Calculated properties

| Formula | System | Functional | Remark | Result |
|---|---|---|---|---|
| otherwise clean Si(001)-2×1 | reaction F* + H* → HF(g) (recombinative desorption) at neighbouring atoms of two dimers in one row (Si-F and Si-H), 2.36 nm² cell | transition-state theory on HSE06-D3(BJ)//r2SCAN+rVV10 | r2SCAN+rVV10 missed its lab check on barriers; the products lie above the transition state | log10(k/s⁻¹) at 400 °C -7.3; log10(k/s⁻¹) at 600 °C -2.6; log10(k/s⁻¹) at 800 °C 0.3; log10(k/s⁻¹) at 1000 °C 2.3 |
| α-cristobalite SiO2(101) with 4.9 single silanols per nm² | reaction O-SiMe3* + InMe3 → O-InMe2* + SiMe4 (inhibitor's displacement; following O-H* + SiMe3(NMe2) → O-SiMe3* + HNMe2; the grafted Si is bonded to one O of the surface), 1.63 nm² cell | transition-state theory on rev-vdW-DF2//r2SCAN+rVV10 | not checked against measurements | common logarithm of the rate constant in s⁻¹ for the adsorbed reactant to cross the barrier at 100 °C -15.7; common logarithm of the rate constant in s⁻¹ for the adsorbed reactant to cross the barrier at 200 °C -9.8; common logarithm of the rate constant in s⁻¹ for the adsorbed reactant to cross the barrier at 300 °C -5.8; common logarithm of the rate constant in s⁻¹ for the adsorbed reactant to cross the barrier at 400 °C -3.1 |
| otherwise H-saturated Si(001)(2×1) | reaction SiCl4(g) → SiCl3* + Cl* (dissociative adsorption; SiCl3 goes to the Ge atom and Cl to the Si atom) at the two atoms of one dimer (bare Si and bare Ge), 2.36 nm² cell | transition-state theory on rev-vdW-DF2//r2SCAN+rVV10 | r2SCAN+rVV10 missed its lab check on barriers | common logarithm of the rate constant in s⁻¹ for the adsorbed reactant to cross the barrier at 800 °C 10.2; common logarithm of the rate constant in s⁻¹ for the adsorbed reactant to cross the barrier at 1000 °C 10.4 |